compound  symmetry  case  method  result
1T-PdSe2  -  sheared by +2.25% between the [0001] and [1-100] axes  r2SCAN  average nearest-neighbor distance 2.526 Å; shortest bond length from Pd to its first coordination sphere 2.526 Å; longest Pd–X distance (X = first-shell neighbor) 2.529 Å
Pb4Zr3O10  #139  constrained to the Ba4Zr3O10 lattice  HSE06  average nearest-neighbor distance 2.247 Å; mean distance between the Pb site and its first-shell neighbors 2.935 Å
Ni2S  #63  constrained to the Ni2Se lattice  r²SCAN+rVV10  average nearest-neighbor distance 2.159 Å; average S-site bond length (4 nearest neighbors) 2.162 Å
NaIrTe2  #194  (0001) in-plane biaxial strain of +1.5%, no out-of-plane cell relaxation  HSE06  average nearest-neighbor distance 2.861 Å; shortest bond length from Na to its first coordination sphere 3.370 Å; longest Na–X distance (X = first-shell neighbor) 3.370 Å
Mg2Cd3O5  #139  constrained to the Mg2Zn3O5 lattice  r2SCAN  average nearest-neighbor distance 2.061 Å; average Cd-site bond length (6 nearest neighbors) 2.153 Å
LiAgRuH6  #187  constrained to the LiInRuH6 lattice  r2SCAN  average nearest-neighbor distance 1.766 Å; average Ag-site bond length (6 nearest neighbors) 2.568 Å
GeSi7  #146  constrained to the SnSi7 lattice  r2SCAN  average nearest-neighbor distance 2.346 Å; average Ge-site bond length (4 nearest neighbors) 2.470 Å
TiRuRh2  #123  constrained to the TiRuNi2 lattice  r2SCAN  average nearest-neighbor distance 2.557 Å; average Rh-site bond length (12 nearest neighbors) 2.591 Å
Mg2SSe  #166  (0001) in-plane biaxial strain of -3%, no out-of-plane cell relaxation  r2SCAN  average nearest-neighbor distance 2.594 Å; shortest bond length from S to its first coordination sphere 2.577 Å; longest S–X distance (X = first-shell neighbor) 2.577 Å
K2ThSnS4  #10  constrained to the Rb2ThSnS4 lattice  HSE06  average nearest-neighbor distance 2.952 Å; average K-site bond length (6 nearest neighbors) 3.350 Å
VCr2  #227  constrained to the NbCr2 lattice  PBEsol  average nearest-neighbor distance 2.569 Å; average V-site bond length (16 nearest neighbors) 2.880 Å
AlNbO4  #216  constrained to the AlVO4 lattice  HSE06  average nearest-neighbor distance 1.678 Å; average Nb-site bond length (4 nearest neighbors) 1.772 Å
Zr4GeSi  I422  -4.5% biaxial strain in the (100) plane, other dimensions held  r2SCAN  average nearest-neighbor distance 2.686 Å; shortest bond length from Si to its first coordination sphere 2.556 Å; longest Si–X distance (X = first-shell neighbor) 2.785 Å
FeGa2Si  #194  (0001) in-plane biaxial strain of -3.6%, no out-of-plane cell relaxation  r2SCAN  average nearest-neighbor distance 2.374 Å; shortest bond length from Fe to its first coordination sphere 2.212 Å; longest Fe–X distance (X = first-shell neighbor) 2.589 Å
SnPb2SiO8  #12  constrained to the SnGe2SiO8 lattice  r2SCAN  average nearest-neighbor distance 1.823 Å; average Pb-site bond length (6 nearest neighbors) 2.038 Å
Cd5Hg2S6Se  Imm2  +2% uniaxial strain along [100], other dimensions held  HSE06  average nearest-neighbor distance 2.578 Å; shortest bond length from Se to its first coordination sphere 2.655 Å; longest Se–X distance (X = first-shell neighbor) 2.670 Å
Hf3TiSn2  #42  constrained to the Hf3TiGe2 lattice  PBEsol  average nearest-neighbor distance 2.658 Å; average Sn-site bond length (10 nearest neighbors) 2.754 Å
BaPt4Cd  #216  constrained to the BaPt4In lattice  r2SCAN  average nearest-neighbor distance 2.902 Å; average Cd-site bond length (16 nearest neighbors) 3.267 Å
Ta5Rh  #123  (001) in-plane biaxial strain of +2%, no out-of-plane cell relaxation  r2SCAN  average nearest-neighbor distance 2.849 Å; shortest bond length from Ta to its first coordination sphere 2.825 Å; longest Ta–X distance (X = first-shell neighbor) 3.323 Å
NaCdIrH6  #216  constrained to the NaMgIrH6 lattice  r2SCAN  average nearest-neighbor distance 1.823 Å; average Cd-site bond length (12 nearest neighbors) 2.412 Å
MoNb  #227  constrained to the TaNb lattice  r2SCAN  average nearest-neighbor distance 2.861 Å; average Mo-site bond length (8 nearest neighbors) 2.861 Å
Mg2SeI2  #164  constrained to the Mg2SeBr2 lattice  r²SCAN+D3(BJ)  average nearest-neighbor distance 2.715 Å; average I-site bond length (3 nearest neighbors) 2.786 Å
Sc2S  P4/nmm  +1.5% biaxial strain in the (100) plane, other dimensions held  r2SCAN  average nearest-neighbor distance 2.561 Å; shortest bond length from Sc to its first coordination sphere 2.553 Å; longest Sc–X distance (X = first-shell neighbor) 2.613 Å
Li2ScTlS2Se2  #1  under uniaxial strain of -2.25% in the [010] direction, other dimensions fixed  HSE06  average nearest-neighbor distance 2.470 Å; shortest bond length from Tl to its first coordination sphere 2.545 Å; longest Tl–X distance (X = first-shell neighbor) 2.632 Å
NbSe2  P63/mmc  on the lattice of CuSe2  r2SCAN  average nearest-neighbor distance 2.453 Å; average Nb-site bond length (6 nearest neighbors) 2.534 Å
In7Zn2  #162  constrained to the In7Pb2 lattice  PBEsol  average nearest-neighbor distance 3.190 Å; average Zn-site bond length (12 nearest neighbors) 3.288 Å
MgSc2Ir  #123  constrained to the MgSc2Ni lattice  PBEsol  average nearest-neighbor distance 2.846 Å; average Ir-site bond length (8 nearest neighbors) 2.754 Å
MgHg2O3  #164  constrained to the MgCd2O3 lattice  r2SCAN  average nearest-neighbor distance 2.236 Å; average Hg-site bond length (6 nearest neighbors) 2.376 Å
V2In  #139  under uniaxial strain of +3% in the [001] direction, other dimensions fixed  r2SCAN  average nearest-neighbor distance 2.642 Å; shortest bond length from In to its first coordination sphere 2.933 Å; longest In–X distance (X = first-shell neighbor) 3.184 Å
Sc3RuAg2  #123  constrained to the Sc3RuPt2 lattice  r2SCAN  average nearest-neighbor distance 2.791 Å; average Ag-site bond length (14 nearest neighbors) 3.023 Å
NbTa4  #139  constrained to the NbW4 lattice  r2SCAN  average nearest-neighbor distance 2.761 Å; average Ta-site bond length (8 nearest neighbors) 2.766 Å
Sc3Al2N5  #166  (0001) in-plane biaxial strain of +3%, no out-of-plane cell relaxation  HSE06  average nearest-neighbor distance 2.184 Å; shortest bond length from N to its first coordination sphere 2.145 Å; longest N–X distance (X = first-shell neighbor) 2.246 Å